Q: What does transition-state theory on HSE06-D3(BJ)//r2SCAN+rVV10 give for the reaction MoF6 → MoF5* + F* at a full inhibitor layer of acetylacetone (enol) (bound by Hacac → C5H7O2* + H*; 0.7 per nm²) on a-SiO₂ slab with 4.1 surface OH per nm² (1.45 nm² cell, gas at 10 Pa) (remark: not checked against measurements; a product has no bond to the surface, and might desorb; from a constrained structure, not a true saddle; one patch of a glass that a learned potential made; the product can fall back, so it assumes a further step that takes 1 s; the slab has a lower form; with estimated vibrations)?
A: The log10(r_net / s⁻¹) per site at 250 °C, competing reactions neglected is -3.0, the log10(r_net / s⁻¹) per site at 400 °C, competing reactions neglected is -3.2 and the log10(r_net / s⁻¹) per site at 550 °C, competing reactions neglected is -4.8.

Q: What does transition-state theory on r2SCAN+rVV10 give for the reaction HfCp(NMe2)3 → C11H22HfN3* + H* (by C-H scission; HfCp(NMe2)3 = (cyclopentadienyl)tris(dimethylamido)hafnium) at a full inhibitor layer of benzenethiol (bound by PhSH → C6H5* + S* + ½ H2; 1.9 per nm²) on clean Ru(0001) (1.57 nm² cell, gas at 10 Pa) (remark: not checked against measurements; a product has no bond to the surface, and might desorb; assumes that the H is carried off; the inhibitors move aside, over an unknown barrier; with estimated vibrations)?
A: The log10(r_net / s⁻¹) per site at 150 °C, competing reactions neglected is -19.5, the log10(r_net / s⁻¹) per site at 250 °C, competing reactions neglected is -17.1 and the log10(r_net / s⁻¹) per site at 350 °C, competing reactions neglected is -15.5.

Task: estimate the transition-state theory on HSE06-D3(BJ)//r2SCAN+rVV10 result for the reaction N-[C3H7Cl2Si]* + HfCl4 → N-HfCl3* + [C3H7Cl2Si]Cl at a full inhibitor layer of trichloro(propyl)silane (bound by Si(nPr)Cl3 + H* → SiC3H7Cl2* + HCl; 2.6 per nm²), less one molecule per cell, on amorphous Si₃N₄ with 4.3 NH₂ and 4.3 NH per 100 Å² of surface (1.16 nm² cell, gas at 10 Pa) (remark: not checked against measurements; an unconfirmed saddle; its edge-sharing tetrahedra may be unusually reactive; one patch of a glass that a learned potential made; the slab has a lower form; with estimated vibrations).
Answer: log10(r_net / s⁻¹) per site at 150 °C, competing reactions neglected -10.0, log10(r_net / s⁻¹) per site at 250 °C, competing reactions neglected -8.4 and log10(r_net / s⁻¹) per site at 350 °C, competing reactions neglected -7.3

Q: What does transition-state theory on ωB97M-V//r2SCAN+rVV10 give for the reaction O-H* + Ru(tmm)(CO)3 → O-Ru(CO)3(tmm·H)* (Ru(tmm)(CO)3 = tricarbonyl(trimethylenemethane)ruthenium) at a full inhibitor layer of (dimethylamino)trimethylsilane (bound by SiMe3(NMe2) + H* → SiC3H9* + C2H7N; 2.5 per nm²) on a-HfO₂ slab with 6.7 surface OH per nm² (1.19 nm² cell, gas at 10 Pa) (remark: not checked against measurements; from a constrained structure, not a true saddle; one patch of a glass that a learned potential made; the product can fall back, so it assumes a further step that takes 1 s; with estimated vibrations)?
A: The log10(r_net / s⁻¹) per site at 150 °C, competing reactions neglected is -20.4, the log10(r_net / s⁻¹) per site at 250 °C, competing reactions neglected is -17.8 and the log10(r_net / s⁻¹) per site at 350 °C, competing reactions neglected is -17.2.